First-principles data

Calculations on N adsorbed on clean Ge(100)-p(2×2) with tilted dimers, 6.3 atoms/nm² (1.28 nm² surface cell) with r2SCAN+rVV10 (remark: a rebuilt layer, which a real surface needn't reach; from a provisional projection) yield a mean N-Ge ICOHP (added N bonded to 3 Ge, with at least one of those over 0.6 Å above it) of -6.86 eV and a mean N-Ge bond order ICOBI (added N bonded to 3 Ge, with at least one of those over 0.6 Å above it) of 0.88.